DFT results

Cd3N [P-6m2] / PBEsol+SOC / density of states within about 0.2 eV of the Fermi level: 0.544 states/eV per atom
CuCoRhW [F-43m] / PBEsol (remark: doubtful: the cell is unstable against strain in DFT) / elastic constant C11: 198.4 GPa / elastic constant C12: 287.8 GPa / elastic constant C44: 116.0 GPa
AlSc₄Mg₃ [P4/mmm] / SevenNet-0 (machine-learned potential) (remark: without LO-TO splitting) / top optical phonon: 196 cm⁻¹
CrN [I4/mmm], +2% biaxial strain in the (110) plane / MVS / net moment: 0.00 μB per atom
CsCl-type AlIr, uniaxially strained by +0.75% along [001] / r2SCAN (remark: doubtful) / mean Fermi velocity: 4.372 10⁵ m/s
NiCo₂FeMn [Fmm2] / PBEsol / density of states within about 0.2 eV of the Fermi level: 1.492 states/eV per atom / spin polarisation near the Fermi level: -14.81 % / largest spin moment on one atom: 2.204 μB
AlB₆Sb₇ [R3] / PET-OMat-S (machine-learned potential) / bulk modulus: 87 GPa
stibnite-type Bi₂S₃, biaxially strained by +3% in the (100) plane, cell otherwise fixed / HSE06+D3(BJ) / theoretical smallest direct gap: 2.119 eV [observed: Bi2S3 (Pnma): smallest direct gap 1.7 eV (electrodeposited film)]
MoNbSi₂C₄ [P3m1] / PBEsol / energy of formation: 0.23 eV per atom
InNbTaB [P-3m1] / MACE-MPA-0 (machine-learned potential) (remark: without LO-TO splitting) / top optical phonon: 513 cm⁻¹
GaFeMn₂N [P4/mmm] / HSE06 / largest spin moment on one atom: 3.789 μB
C₇H₆ClNO₄S [P-1], uniaxially strained by -0.5% along [001] / HSE12 (remark: doubtful: the cell may not be fully relaxed) / theoretical smallest direct gap: 4.014 eV